Simulation summary

## α-Al2O3 [R-3c], N on O's site next to Zn on Al's site, charge +1, spin 1/2, about C1 symmetry, nucleus: Al with 5 O at 1.85 to 1.96 Å and 1 N at 1.94 Å, 1.94 Å from the atom with the most spin
PBEsol on HSE06 geometries results
remark: this charge is never the stable one
quadrupole coupling eQVzz/h of ²⁷Al: -4.97 MHz
net spin on the atom (in its Voronoi cell): 0.003 electrons